Calculated properties

clean C54-TiSi2(001), C atom (bonded to H, 2 C and Hf; one of 2 alike) of intact adsorbed HfCp(NMe2)3, at a coverage of 0.64/nm² / RPBE ΔSCF on r2SCAN+rVV10 geometries (remark: its lab check passed, but had no case like this; the thin slab distorts; the surface is metastable, as it has a lower form; partly dissociated, with a bond stretched by over 18%) / core-level C 1s binding energy (from the Fermi level, calibrated to one measured line): 284.30 eV
anatase TiO2 with 1 Be for Ti and 2 interstitial H in 8 formula units, lowest arrangement found, stress-free, space group P1, the ideal anatase cell's axes a ≤ b / r2SCAN+rVV10 (remark: this method missed its lab check) / soft-mode frequency along a: 240 cm-1 / soft-mode frequency along b: 231 cm-1 / soft-mode frequency along c: 280 cm-1 / soft-mode share of the ionic permittivity along a: 0.13 / soft-mode share of the ionic permittivity along b: 0.24 / soft-mode share of the ionic permittivity along c: 0.19
adsorbed Ta cluster of size n = 6 on Mo(110), no reaction with the surface / RPBE (remark: the same calculation in r2SCAN+rVV10 missed its lab check) / energy of the heaped or upright form less the flat-lying form: 1.13 eV
tetragonal MoSi2 [I4/mmm, tetragonal], unsupported 0.59-nm-thick nanosheet with (101) faces, made, 6-atomic-layer slab, both surfaces Si-terminated, unrelaxed spacing of 0.99 Å to the subsurface Mo layer, ordered H adlayer (7.4 atoms/nm²) on the top surface, T = 300 K, transport along [010] / PBEsol on rescaled r2SCAN geometries (remark: not checked against measurements) / ballistic conductance per width: 3.29 G₀/nm / ballistic conductance per cross-sectional area: 0.430 ×10¹⁵ S/m² / ratio to the bulk's ballistic conductance per area: 3.66 / ratio to the bulk's conductivity (at the same constant relaxation time): 2.41 / ratio to the clean film's ballistic conductance (along the same crystal direction): 0.640
monoclinic P21/c HfO2 with 18.8% cation-site Er doping and 4.69% of O sites vacant for charge compensation, no applied stress, one SQS realization with cell contents Hf26Er6O61 / r2SCAN+rVV10 / mean static permittivity (at fixed strain): 16.5 / lowest principal static permittivity (at fixed strain): 14.7 / middle principal static permittivity (at fixed strain): 17.0 / highest principal static permittivity (at fixed strain): 17.9
In-Ga-Zn oxide (amorphous, 1:3:6 metal atomic ratio), O atom (bonded to 1 Ga and 2 Zn; 3.85 Å from the defect) at interstitial H (charge -1; as a hydroxyl; nearest metals Zn at 2.5 Å, Zn at 2.5 Å, Zn at 2.6 Å, Zn at 2.8 Å and Zn at 3.0 Å) / LAK on r2SCAN geometries (remark: such values missed their lab check; a learned potential made the glass; it may ionize in a larger cell; metals trap two of the electrons, and in HSE06 such forms are almost never as stable as charge +1; the sign means little, as η is near 1) / quadrupole coupling C_Q of ¹⁷O: 3.01 MHz
CH2NH2 on Ru(10-15) / RPBE//rev-vdW-DF2 (remark: the same calculation in rev-vdW-DF2 missed its lab check) / formation energy (against CH4(g), NH3(g) and H2(g)): 0.55 eV
OH-covered bixbyite Y2O3(111), bridging OH site density 3.1 per nm², reaction O-H* + HfCl4 → O-HfCl3* + HCl (first ligand exchange), lateral cell area of 1.94 nm² / RPBE//r2SCAN+rVV10 (remark: r2SCAN+rVV10 missed its lab check on barriers; a barrierless path may exist; a lower path may exist; the saddle may be that of another motion) / activation barrier (from the adsorbed state): 1.33 eV / transition-state energy (relative to the separated reactants): -0.35 eV